DFT results

* AgAu4Ni4PdSr2 (C2): DFT-r2SCAN E_form -0.24 eV/atom
* Hf3N (P6322): DFT-r2SCAN E_form -1.10 eV/atom
* Ba3O3S2Si (R3m): DFT-HSE06 E_form -2.50 eV/atom
* Ag2Br6Rh (P-31m), 2D sheet, 1-layer-thick film: MACE-MPA-0 (machine-learned potential) (remark: doubtful: it includes the strain energy of another functional's geometry) E_form -0.52 eV/atom
* GeHfRu2 (Fm-3m): MS1 (remark: doubtful: it includes the strain energy of another functional's geometry) E_form -0.76 eV/atom
* AlRbS2 (C2/c): DFT-HSE06 E_form -1.43 eV/atom
* ordered W0.6Mo0.4 (Fmmm): DFT (LDA) (remark: doubtful: it includes the strain energy of another functional's geometry) E_form 0.02 eV/atom
* AuCaSr2 (Pnma): r2SCAN+SOC (remark: doubtful: it includes the strain energy of another functional's geometry) E_form -0.47 eV/atom
* Pd8Zn3P2 (Cmmm): BEEF-vdW (remark: doubtful: it includes the strain energy of another functional's geometry) E_form -0.40 eV/atom
* IrLaZn (P-62m): DFT-r2SCAN E_form -0.68 eV/atom
* AlO4Pt (Pmmm): DFT (LDA) (remark: doubtful: it includes the strain energy of another functional's geometry) E_form -1.77 eV/atom
* AlGeO5Y (Pbam): r2SCAN+D3(BJ)-ATM E_form -3.06 eV/atom